At the rev-vdW-DF2 level, an adsorbed Ir atom on B-covered Ir(211) (B coverage 16.4 nm⁻²) (supercell area of 1.09 nm²) (remark: the surface itself rearranges; an adsorbed state may be short-lived) shows a shortest Ir-B distance (adsorbate Ir, surface B) of 2.04 Å and a nearest-neighbour distance from adsorbate Ir to surface Ir of 2.69 Å.

According to r²SCAN+rVV10, a surface N atom (bonded to H and 2 Si; 2.2 Å below the surface's top heavy atom; one of 6 alike) of β-Si3N4(10-10) with 4.5 NH2 and 4.5 NH per nm² has a length of the N–H bond of 1.01 Å and a length of the N–Si bond of 1.72 Å.

At the r²SCAN ΔSCF on r²SCAN+rVV10 geometries level, an F atom (bonded to Si of the surface) of reacted HF (split into F (on Si) and H (on Si)) on bare NiSi(010), in the setting Pnma, whose b is the shortest axis (coverage 0.89 per nm²) (remark: its lab check passed, but had no case like this; the thin slab distorts; the surface is metastable, as it has a lower form; other products may be lower) shows a binding energy of the F 1s photoemission line (zero at the Fermi level, calibrated using one measured line) of 685.06 eV.

At the RPBE//rev-vdW-DF2 level, Al(C₂H₅)₃* dissociation to Al(C₂H₅)₂* and C₂H₅* on the Al-terminated θ-CuAl₂(001) surface at a precoverage of 4.1 C₂H₅ nm⁻² (supercell area of 1.46 nm²) (remark: the surface itself rearranges; the layer rearranges into a higher form than its reference, and a lower one may exist; getting through the layer probably has a higher barrier; the reactant is unbound in this method, so this means little) shows an Ea from the adsorbed reactant of 1.45 eV.

At the HSE06 level, interstitial F in BN (F-43m) (charge -1) shows a F–B interatomic distance (4 closest B neighbours) of 1.59 Å, a stretching force constant between fluorine and each of its 4 nearest boron atoms of -1.4 eV/Å², a F–N interatomic distance (6 closest N neighbours) of 1.96 Å and a stretching force constant between fluorine and each of its 6 nearest nitrogen atoms of 21.4 eV/Å².

According to HSE06, an O vacancy in the near-interface region of amorphous Al₂O₃ on (001)-oriented bixbyite In₂O₃ (4.7 Å into the bixbyite In2O3 from interface 1, total charge 0, reaction: the O vacancy + H2 → 2 H on its cations) (remark: one path at one site in one model; an end point may not be fully relaxed; not checked against measurements) has a reverse energy barrier of 1.40 eV.

According to HSE06, Al₂Ba₃Ge₂ (Immm, no. 71) (r2SCAN-relaxed structure, a < b < c) has a ballistic conductance per unit area across the (001) plane of 0.0445 ×10¹⁵ S/m², a ballistic conductance per unit area across the (100) plane of 0.226 ×10¹⁵ S/m², a ballistic conductance per unit area across the (010) plane of 0.161 ×10¹⁵ S/m², a ballistic conductance per unit area across the (110) plane of 0.214 ×10¹⁵ S/m², a ballistic conductance per unit area across the (101) plane of 0.221 ×10¹⁵ S/m² and a ballistic conductance per unit area across the (011) plane of 0.156 ×10¹⁵ S/m².

According to one-shot HSE06 on r²SCAN+rVV10 orbitals and geometries, an unsupported (010) nanosheet comprising 6 cationic layers of orthorhombic Pca21-Hf₀.₅Zr₀.₅O₂ (P along c, Hf and Zr ordered on alternate planes, 2 NH substituted for as many O per 27 Å² on each face) (remark: this method missed its lab check; sensitive to the arrangement of H; the k-mesh can miss a band edge) has an average bulk-referenced IP of the two surfaces of 6.96 eV.

At the vdW-DF2 level, MoOCl4 adsorbed on bare θ-TaN(0001), ending in Ta (coverage 1.12 per nm², reacted: split into MoCl2 (on Ta), O (on Ta) and 2 × Cl (on Ta), 1 Mo-O and 2 Mo-Cl bonds opened) (remark: the same calculation in r2SCAN+rVV10 missed its lab check; the surface is metastable, as it has a lower form) shows an adsorption energy with surface reaction, referenced to the gas-phase molecule (exothermic negative) of -8.65 eV.

At the HSE06 on r²SCAN geometries level, an O atom (bonded to 2 In, 1 Ga and 1 Zn; to 3 In and 1 Ga without the defect; 2.83 Å from the defect) at an O vacancy holding one H (charge -1; as H on metal; the missing O was bonded to 2 In and 1 Zn; nearest metals In at 1.9 Å, Zn at 2.2 Å, In at 2.2 Å, Ga at 3.3 Å and Ga at 3.6 Å) in am-InGaZnO₄ (remark: such values missed their lab check; a learned potential made the glass; it may ionize in a larger cell; metals trap two of the electrons, and in HSE06 such forms are almost never as stable as charge +1; includes a lasting rearrangement of the glass) shows a ¹⁷O quadrupole coupling C_Q (eQV_zz/h) of 3.65 MHz.

According to r2SCAN, an In atom (with a share of the trapped electrons; neighbours O at 2.10, 2.10 and 2.13 Å; nearest metal Ga at 2.59 Å; 1.78 Å from the defect) at an O vacancy (charge 0; the missing O was bonded to 2 In and 1 Ga; nearest metals Ga at 1.5 Å, In at 1.8 Å, Zn at 3.2 Å, In at 3.3 Å and Zn at 3.4 Å) in amorphous In-Ga-Zn oxide (In:Ga:Zn = 5:1:6) (remark: such values missed their lab check, which had only other elements; a learned potential made the glass; includes a lasting rearrangement of the glass) has a ¹¹⁵In NMR quadrupolar coupling parameter C_Q of -246 MHz and an asymmetry ηQ of the quadrupole coupling tensor of 0.81.

According to transition-state theory on RPBE//r²SCAN+rVV10, the reaction O-H* + (O)2GaEt* → (O)3Ga* + C2H6 (later ligand exchange; following O-H* + GaEt3 → O-GaEt2* + C2H6 and then O-H* + O-GaEt2* → (O)2GaEt* + C2H6; the grafted Ga is bonded to two O of the surface) on amorphous SiO₂ surface with an OH density of 4.1 nm⁻² (1.45 nm² supercell) (remark: r2SCAN+rVV10 missed its lab check on barriers; may be largely strain; one patch of a glass that a learned potential made) has a log k (base 10, s⁻¹), 100 °C of -11.7, a log k (base 10, s⁻¹), 200 °C of -6.7, a log k (base 10, s⁻¹), 300 °C of -3.3 and a log k (base 10, s⁻¹), 400 °C of -1.0.

According to r²SCAN ΔSCF on r²SCAN+rVV10 geometries, a surface O atom (bonded to Al, and to W of the adsorbate; level with the adsorbate-free surface's top heavy atom) beside intact adsorbed WF6 on amorphous Al2O3 with 7.2 F per nm² (coverage 0.90 per nm²) (remark: its lab check passed, but had no case like this; one small patch, and a learned potential made the glass; the surface is metastable, as it has a lower form; a bond of the surface opens) has an initial-state contribution to the O 1s core-level shift relative to the substrate peak of 1.63 eV.

At the r²SCAN+rVV10 level, a freestanding ZrO₂ membrane with (110) faces and 8 cation layers, derived from the monoclinic P21/c polymorph (3 O replaced by NH on each surface per 39 Å² cell) (remark: not checked against measurements) shows an interlayer separation Δz between cation planes 1 and 2 (plane 1 at the surface, two-face average) of 1.369 Å, an interlayer separation Δz between cation planes 2 and 3 (plane 1 at the surface, two-face average) of 2.162 Å, an interlayer separation Δz between cation planes 3 and 4 (plane 1 at the surface, two-face average) of 1.483 Å and an interlayer separation Δz between cation planes 4 and 5 (plane 1 at the surface, two-face average) of 2.151 Å.

At the ωB97M-V//ωB97X-D3(BJ) level, the gas-phase dissociative electron attachment e⁻ + Ge(vinyl)3 → Ge(vinyl)2⁻ + C2H3 (remark: not checked against measurements) shows a thermochemical threshold at 0 K of 1.31 eV.

According to B3LYP-D4/C-PCM, the intermediate in the aqueous cleavage of the Si-C bond of SiF3-CH3 (a cluster model of a low-k organosilicate) by two HF (3 further explicit waters, etchant at 1 mol/L, its parts already together, associative path; at this point: adduct) has a silicon–carbon separation along the bond to the leaving group of 1.853 Å.

At the LDA level, Ba-substituted polar orthorhombic HfO₂ with Ba on 3.12% of cation sites and 1.56% of the O sites vacant to compensate it (uniform switching through the tetragonal structure, (111) film, ε_biax = +1%, one quasirandom Hf₃₁BaO₆₃ cell) (remark: the same calculation in r2SCAN+rVV10 missed its lab check; the tetragonal structure is distorted; real films switch at far lower fields) shows an intrinsic coercive field from max. dE/dP along the path, forward switching of 19.3 MV/cm and an intrinsic coercive field from max. dE/dP along the path, backward switching of 9.2 MV/cm.

According to PBE0-D3(BJ), the gas-phase reaction PMe2(OiPr) → PMe2 + OiPr (remark: not checked against measurements) has a bond-breaking enthalpy at 298 K of 338.9 kJ mol⁻¹ and a reaction entropy change at 298 K, 1 bar of 184 J/(mol K).

At the PBEsol level, wz-GaN with a cation-site Sc concentration of 29.2% (unstressed, one Ga₃₄Sc₁₄N₄₈ SQS, uniform polarity inversion across the flat-layer hexagonal state) shows a ½ΔP on switching, c-axis component of 119.4 μC/cm².

According to r²SCAN+rVV10, isolated Ag atom on suspended pristine single-layer h-BN (at the saddle point for penetration through the sheet) has an absolute out-of-plane displacement from the sheet mid-plane of 0.18 Å, a q_Bader(Ag) of 0.35 e, an atomic moment of silver by Hirshfeld analysis of 0.21 μB, a total spin moment of the cell of 1 μB, a nearest-neighbour Ag–N distance of 2.02 Å and a nearest-neighbour Ag–B distance of 2.05 Å.

According to TASK, GaCu₂Sr (R3̄m, no. 166) (remark: not checked against measurements) has a resistivity–mean free path product for transport along a, constant-λ approximation of 8.91 ×10⁻¹⁶ Ω m², a ρ₀λ product along c (constant mean free path approximation) of 87.5 ×10⁻¹⁶ Ω m² and a direction-averaged ρ₀λ product (constant mean free path approximation) of 12.7 ×10⁻¹⁶ Ω m².

At the LC-ωPBE-D3(BJ)/SMD//B3LYP-D4 level, Ti–N bond cleavage in Ti(OH)₃-NH₂ (a cluster model of an oxidized titanium nitride surface) by HF₂⁻ in aqueous solution (microsolvated by 3 extra waters, 1 mol/L etchant, metal binds the entering ligand first) (remark: this method missed its lab check; the change with temperature is unreliable; the metal has fewer neighbors than in many solids, so may react far more easily than its film; the metal may hold too few waters; ωB97M-V's barriers on metals are below measured ones) shows a log10 of the pseudo-first-order Eyring rate constant per bond in s⁻¹ at 80 °C and 1 mol/L etchant of 8.9.

At the HISS level, a Si dangling bond (backed by three N) near the interface of SiO2 on Si3N4 (model 2) (5.4 Å into the amorphous Si3N4 from interface 1, Fermi level at the VBM of amorphous Si3N4, against H2 molecules) (remark: one site in one model; the defect moves or rebonds away from this site; not checked against measurements) shows an E^f (q = -1), H-passivated site as reference of 3.33 eV.

According to scalar-relativistic ωB97M-V, a two-atom system of uncharged C and Tl in free space (lowest-energy state found, with respect to the isolated atoms) (remark: not checked against measurements; lacks spin-orbit coupling, which matters here) has a pair interaction energy at an interatomic distance of 0.8 Å of 153.3 eV, a pair interaction energy at an interatomic distance of 0.9 Å of 93.83 eV, a pair interaction energy at an interatomic distance of 1 Å of 58.49 eV, a pair interaction energy at an interatomic distance of 1.1 Å of 36.65 eV, a pair interaction energy at an interatomic distance of 1.2 Å of 22.78 eV and a pair interaction energy at an interatomic distance of 1.3 Å of 13.86 eV.

At the DD-r²SCAN level, W on Hf's site next to a vacancy of O in monoclinic HfO2 (P21/c) (in its lowest form at each charge) (remark: not checked against measurements) shows a V_rel (q = 0) of -3.6 Å^3.

According to ωB97M-V/SMD//B3LYP-D4, F⁻-induced Si–Si bond scission in the silicon model cluster SiH₂(OH)–SiH₂SiH₃ in water (explicit solvation by 3 further H2O, 1 mol dm⁻³ etchant, by an associative mechanism) (remark: this method missed its lab check) has a gas-phase electronic contribution to ΔG‡ at 25 °C of -118.1 kJ mol⁻¹, a continuum solvation contribution to ΔG‡ at 25 °C of 93.9 kJ mol⁻¹, a ZPE correction to the activation free energy at 25 °C of 11.5 kJ mol⁻¹, a finite-temperature enthalpy correction to the Gibbs free energy barrier (without ZPVE) at 25 °C of -3.6 kJ mol⁻¹ and an activation entropy term −TΔS‡ at 25 °C of 61.5 kJ mol⁻¹.

At the ωB97X-D3(BJ) level, gaseous Zn(OEt)⁺ (singlet, cation of: ethoxozinc) (remark: the ion is at best metastable) shows a Zn–O interatomic distance of 1.780 Å.

At the r²SCAN+rVV10 level, the reaction SiHCl(g) + H* → SiH2Cl* (insertion in a surface bond) at a surface Ge atom next to Ge on hydrogen-terminated Si(001)-2×1 surface (2.36 nm² supercell) shows a r(Si-Ge), bond formed, in the product geometry of 2.37 Å and a r(Si-H), bond formed, in the product geometry of 1.48 Å.

At the CCSD(T)//ωB97X-D3(BJ) level, the gas-phase dissociative electron attachment e⁻ + GeH3(iPr) → GeH2(iPr) + H⁻ (remark: not checked against measurements) shows a thermochemical threshold at 0 K of 2.90 eV.

At the PBE0-D3(BJ)/SMD//B3LYP-D4 level, the process CH₃C(O)OOH + GeH₂(OH)(SiH₃) → CH₃COOH + GeH₂(OH)(OSiH₃) in the aqueous phase (solutes in molecular (undissociated) form, 1 M in pure water, implicit solvation only) (remark: checked against only a few measurements) shows a reaction free energy at 25 °C of -430.9 kJ mol⁻¹.

According to ωB97M-V//ωB97X-D3(BJ), the gas-phase dissociation IrCp(thf) → IrCp + THF (thf: tetrahydrofuran) (remark: not checked against measurements; a ground state's spin is unsure) has a bond dissociation energy (BDE) at 0 K of 1.21 eV.

At the transition-state theory on r²SCAN+rVV10 (no better than guessing on published processes) level, the initial uptake of (2,4-dimethylpentadienyl)(ethylcyclopentadienyl)ruthenium after the inhibitor pyridine (100 Pa; a full layer wherever it stays) on TiN(100) (bare) vs. a-Si₃N₄ (NH₂: 4.3 nm⁻², NH: 4.3 nm⁻²) (precursor partial pressure 10 Pa) (remark: this method missed its lab check on sticking probabilities; first steps on ideal surfaces, not a film's selectivity; one patch of a glass that a learned potential made; the limits are for a further step that takes 1 s or no time; the slab has a lower form; this approach missed its lab check on selectivity; uptake on Si3N4 may be too low; uptake on TiN(100) may be too low) shows a lower limit of log10(uptake rate on TiN(100) / uptake rate on Si₃N₄) at 150 °C of -77.7 and an upper estimate of the log10 relative uptake rate, TiN (100) versus Si₃N₄, at 150 °C of -70.0.